First-principles data

| Compound | Space group | Case | Functional | Remark | Result |
|---|---|---|---|---|---|
| 2H-barium manganite | P6_3/mmc, hexagonal | +0.75% biaxial strain parallel to (0001) | PBEsol | - | strain along the (0001) plane normal -0.141 % |
| TaReSe4 | P-3m1, trigonal | under 6 GPa | rev-vdW-DF2 | - | density of states within about 0.4 eV of the Fermi energy 0.729 states/eV per atom |
| W2Mo2SSe7 | Cm, monoclinic | +1.5% biaxial strain parallel to (100) | HSE06@PBE | - | calculated lowest direct bandgap 1.790 eV |
| Li4Cu2GeSb | P-4m2, tetragonal | under biaxial strain of +3.6% in the (100) plane, other dimensions fixed | PBEsol | - | calculated bandgap energy 0.00 eV |
| CrCdTe2 | R3m, rhombohedral | in the CrMnTe2 lattice | BLYP | - | density of states within about 0.2 eV of the Fermi energy 0.525 states/eV per atom; ⟨v_F⟩ 3.317 10⁵ m/s; spin polarization near the Fermi level 100 %; max. atomic spin moment m_s 4.082 Bohr magnetons |
| TaNbC2 | P3m1, trigonal | in the TaNbN2 lattice | PBE | - | avg. NN distance r_NN 2.204 Å; mean distance d_avg of the 6 nearest atoms from the C site 2.211 Å |
| SnGe | P6_3mc, hexagonal | uniaxial strain ∥ [0001]: -1.2% | MACE-MPA-0 (machine-learned potential) | - | volume 28.5 Å³/atom |
| TiSiC2 | P3m1, trigonal | - | PBE | - | calculated bandgap energy 1.14 eV |
| Cs2AuInI6 | Pmn2_1, orthorhombic | - | MACE-MPA-0 (machine-learned potential) | - | volume 46.6 Å³/atom |
| Lu2AsN2 | I4/mmm, tetragonal | under 2 GPa | r²SCAN+rVV10 | - | volume 16.0 Å³/atom |
| ZnTe | F-43m | +3.6% biaxial strain in the (001) plane | Stillinger-Weber (force field) | - | energy relative to the unstrained structure 16.45 meV per atom; half-trace of the in-plane stress tensor (compression negative) 2.611 GPa |
| Y2Se2Te | I-4m2, tetragonal | - | PBE | without LO-TO splitting | highest Γ-point phonon frequency 218 cm^-1 |